DFT results

At the DD-PBE0 on HSE06 geometries level, Ir on Si's site in 4H-SiC [P63mc] (4H polytype, charge -2, spin 3/2, on the hexagonal site of Si, about C3v symmetry, nucleus: Si with 4 C at 1.83 to 1.90 Å, 3.07 Å from the atom with the most spin, mean of 6 alike) shows an atomic spin population (Voronoi partitioning) of 0.049 electrons.
At the r²SCAN on HSE06 geometries level, substitutional In on the Hf site adjacent to substitutional N on the O site in baddeleyite-type hafnium dioxide (charge +3, spin 1/2, on the O site with 3 Hf at a mean 2.08 Å, about C1 symmetry, nucleus: Hf with 7 O at 2.02 to 2.24 Å and 1 N at 2.58 Å, 2.58 Å from the atom with the most spin) shows an atomic spin population (Voronoi partitioning) of 0.002 electrons.